Simulation summary

Formula & Space group & System & Functional & Result \\
\hline
Cd2Be4Se3Te3 & P3m1 & +0.8% biaxial strain in the (0001) plane & DFT-PBEsol & calculated lowest direct band-gap energy E$_{dir}$ 0.580 eV \\
K4Cd4As2BiSb & I4mm & -1.2% biaxial strain in the (110) plane & DFT-HSE06 & calculated lowest direct band-gap energy E$_{dir}$ 0.564 eV; ΔE vs. the undeformed cell 1.618 meV atom⁻¹; mean in-plane stress σ$_∥$ (positive = tensile) -0.729 GPa \\
cubic Ge$_3$Cl$_8$ & F$\bar{4}$3c & - & GW (G₀W₀@PBE) & calculated lowest direct band-gap energy E$_{dir}$ 5.990 eV \\
triclinic C$_6$H$_{16}$Cu$_2$N$_2$O$_{12}$ & P$\bar{1}$ & at a pressure of 0.5 GPa & r²SCAN+D3(BJ) & calculated lowest direct band-gap energy E$_{dir}$ 0.496 eV \\